When tantalum incorporated on the hafnium sublattice paired with gallium incorporated on the hafnium sublattice (Ta_Hf–Ga_Hf) in ordered Hf0.5Zr0.5O2 (space group Pc, no. 7) (polar orthorhombic phase, Hf and Zr in alternate (001) planes, charge +1, spin 1/2, about C1 symmetry, nucleus: O with 1 Hf at 2.03 Å, 1 Ga at 2.04 Å and 1 Zr at 2.16 Å, 2.53 Å from the atom with the most spin) is calculated with hybrid DFT (HSE06) (remark: a lower, rearranged state exists), the site-projected net spin of p character (PAW sphere) is 0.085 electrons.
We ran hybrid DFT (HSE06) on magnesium incorporated on the gallium sublattice paired with iron incorporated on the gallium sublattice (Mg_Ga–Fe_Ga) in monoclinic Ga2O3 (charge 0, spin 2, on the Ga site with 6 O at a mean 2.00 Å and the Ga site with 6 O at a mean 2.00 Å, about C1 symmetry, nucleus: O with 1 Fe at 1.79 Å, 1 Ga at 1.88 Å and 1 Mg at 2.13 Å, 1.79 Å from the atom with the most spin) and found that its site-projected net spin of p character (PAW sphere) is 0.036 electrons.
When C on B's site next to O on N's site in BN (space group F-43m) (charge +1, spin 1/2, about C3v symmetry, nucleus: O with 3 B at 1.53 Å, part of the defect, 2.16 Å from the atom with the most spin) is calculated with hybrid DFT (HSE06), the site-projected net spin of p character (PAW sphere) is 0.059 electrons.
We ran hybrid DFT (HSE06) on phosphorus incorporated on the nitrogen sublattice paired with manganese incorporated on the gallium sublattice (P_N–Mn_Ga) in GaN (charge +2, spin 1, about C3v symmetry, nucleus: N with 1 Mn at 1.80 Å and 3 Ga at 2.02 to 2.04 Å, 1.8 Å from the atom with the most spin, mean of 3 alike) and found that its site-projected net spin of p character (PAW sphere) is -0.076 electrons.
We ran hybrid DFT (HSE06) on silicon incorporated on the zirconium sublattice paired with hafnium incorporated on the zirconium sublattice (Si_Zr–Hf_Zr) in monoclinic ZrO2 (space group P2_1/c, no. 14) (charge -1, spin 1/2, about C1 symmetry, nucleus: O with 1 Si at 1.69 Å and 2 Zr at 2.15 Å, 1.69 Å from the atom with the most spin) and found that its site-projected net spin of p character (PAW sphere) is 0.035 electrons.
We ran hybrid DFT (HSE06) on Si on Hf's site next to interstitial H in HfSiO4 (space group I41/amd) (charge 0, spin 1/2, about C1 symmetry, nucleus: O with 2 Si at 1.66 to 1.68 Å and 1 Hf at 2.31 Å, 1.68 Å from the atom with the most spin) (remark: this charge is never the stable one) and found that its site-projected net spin of p character (PAW sphere) is 0.031 electrons.
When C on Si's site next to interstitial Na in alpha-quartz SiO2 (space group P3221) (charge 0, spin 1/2, about C1 symmetry, nucleus: O with 1 C at 1.37 Å, 1 Si at 1.65 Å and 1 Na at 2.77 Å, 1.37 Å from the atom with the most spin) is calculated with hybrid DFT (HSE06), the site-projected net spin of p character (PAW sphere) is 0.059 electrons.
When N on C's site next to O on C's site in C (space group Fd-3m) (charge 0, spin 1/2, about Cs symmetry, nucleus: O with 2 C at 1.39 Å, part of the defect, 2.01 Å from the atom with the most spin) is calculated with hybrid DFT (HSE06), the site-projected net spin of p character (PAW sphere) is 0.067 electrons.
When lithium incorporated on the zinc sublattice paired with silver incorporated on the zinc sublattice (Li_Zn–Ag_Zn) in ZnO (charge -1, spin 1/2, about Cs symmetry, nucleus: O with 3 Zn at 1.93 to 1.97 Å and 1 Ag at 2.09 Å, 2.09 Å from the atom with the most spin) is calculated with hybrid DFT (HSE06), the site-projected net spin of p character (PAW sphere) is 0.082 electrons.
When silicon incorporated on the aluminum sublattice paired with calcium incorporated on the aluminum sublattice (Si_Al–Ca_Al) in alpha-Al2O3 (space group R-3c, no. 167) (charge -1, spin 1/2, about C1 symmetry, nucleus: O with 3 Al at 1.80 to 1.94 Å, 2.36 Å from the atom with the most spin) is calculated with hybrid DFT (HSE06) (remark: this charge is never the stable one), the site-projected net spin of p character (PAW sphere) is 0.053 electrons.
When titanium incorporated on the hafnium sublattice paired with sulfur incorporated on the oxygen sublattice (Ti_Hf–S_O) in monoclinic HfO2 (space group P2_1/c, no. 14) (charge -2, spin 1, on the O site with 3 Hf at a mean 2.08 Å, about C1 symmetry, nucleus: O with 2 Hf at 1.99 to 2.03 Å and 1 Ti at 2.19 Å, 2.19 Å from the atom with the most spin) is calculated with hybrid DFT (HSE06), the site-projected net spin of p character (PAW sphere) is -0.001 electrons.
We ran hybrid DFT (HSE06) on cobalt incorporated on the titanium sublattice (Co_Ti) in rutile TiO2 (space group P4_2/mnm, no. 136) (charge +2, spin 3/2, about Cs symmetry, nucleus: O with 3 Ti at 1.91 to 2.01 Å, 4.36 Å from the atom with the most spin, mean of 2 alike) (remark: a lower, rearranged state exists) and found that its site-projected net spin of p character (PAW sphere) is 0.013 electrons.